Calculated properties

Compound, Symmetry, Theory, Result
tetragonal BaGdCo2O5, P4/mmm, r2SCAN+U, DOS at the Fermi level 0.10 per eV per atom
monoclinic GdSiO3(OH), P21/c, r2SCAN meta-GGA, EFG tensor eigenvalue V_zz for Gd -18.4 ×10²¹ V/m²; Gd quadrupolar asymmetry parameter η_Q 0.90; Gd quadrupolar coupling magnitude 566 MHz; maximum gadolinium nuclear quadrupole resonance (NQR) frequency 319 MHz; EFG tensor eigenvalue V_zz for H 3.86 ×10²¹ V/m²; H quadrupolar asymmetry parameter η_Q 0.03
trigonal Sr3CrSb2O9, P-3m1, r2SCAN+U, total magnetic moment per atom 0.2 Bohr magnetons per atom
sulvanite Cu3VS4, P-43m, GW (G0W0@r2SCAN), quasiparticle residue at the top of the valence band 0.70; Z_CBM 0.69
monoclinic C12H10CoN6O6, P21/c, r2SCAN+rVV10, calculated band gap 1.6 eV
Lu6IrO12, R-3, r2SCAN meta-GGA, Lu 5d electron count per atom (filled states) 1.2; Lu 5d-band center vs. VBM (occupied states) -2.87 eV; Lu 4f electron count per atom (filled states) 14; Lu 4f-band center vs. VBM (occupied states) -1.84 eV; Ir 5d electron count per atom (filled states) 6.0; Ir 5d-band center vs. VBM (occupied states) -4.87 eV
monoclinic Pd8Ge2P, C2/m, r2SCAN meta-GGA, P 3p electron count per atom (filled states) 3.5; occupied P 3p band centre relative to E_F -5.33 eV
monoclinic Zn2MnI6, C2/m, HSE06 hybrid DFT, calculated direct gap E_g^dir 2.91 eV; calculated band gap including spin-orbit coupling 2.87 eV
hexagonal La2PtSe, P63/mmc, r2SCAN+rVV10, reflectance trough wavelength 520 nm; reflectivity at the bottom of the spectral dip 19 %
RuRh2Pd2, P-3m1, r2SCAN meta-GGA, average QTAIM charge of Ru 0.18 e; average QTAIM charge of Rh -0.03 e; average QTAIM charge of Pd -0.06 e
C4H11GaN2S2, P21/c, r2SCAN+rVV10, E(VB) − E(VB−1) 0.00 eV
tetragonal Rh2AuZn3, P4/mmm, r2SCAN meta-GGA, V/N 14 Å^3/atom